First-principles data

SrMgPdZn in R3m, #160, Ca<sub>Sr</sub>, substituted fraction x = 1/13 by LDA => density of states within about 0.4 eV of the Fermi level 0.491 states/eV per atom
S3 Te1 V1 W1 in P3m1, As_S (site 5 of 6), 1 of 18 replaced by PBEsol => density of states within about 0.4 eV of the Fermi level 0.368 states/eV per atom, spin polarisation near the Fermi level -11.96 %, net spin moment of the cell 2.365 μB, largest spin moment on one atom 0.863 μB
HfNi6Sb in P4/mmm, Ta substituting for Hf, 1 in 4 by PBEsol => density of states within about 0.4 eV of the Fermi level 0.564 states/eV per atom
Mg<sub>6</sub>LaIn<sub>2</sub> in P4/mmm, #123, neutral V<sub>La</sub>, supercell of 36 atoms by r²SCAN => density of states within about 0.4 eV of the Fermi level 0.398 states/eV per atom
PuIr<sub>2</sub> in Fd-3m, #227 by r²SCAN => density of states within about 0.4 eV of the Fermi level 1.564 states/eV per atom, spin polarisation near the Fermi level 68.80 %, largest spin moment on one atom 5.024 μB
ordered Sn<sub>0.375</sub>Ge<sub>0.375</sub>Si<sub>0.25</sub> in R3m, #160, neutral V<sub>Sn</sub> (next to 1 Ge and 3 Sn), supercell of 32 atoms by LDA => density of states within about 0.4 eV of the Fermi level 0.247 states/eV per atom
Pd<sub>6</sub>Sn<sub>2</sub>Te in P-62m, #189, Ag<sub>Pd</sub> (13-fold site), substituted fraction x = 1/18 by HSE06 => density of states within about 0.4 eV of the Fermi level 0.313 states/eV per atom
Nb<sub>4</sub>ZnSnC<sub>2</sub> in P-6m2, #187, Li<sub>Zn</sub>, substituted fraction x = 1/4 by r²SCAN => density of states within about 0.4 eV of the Fermi level 0.496 states/eV per atom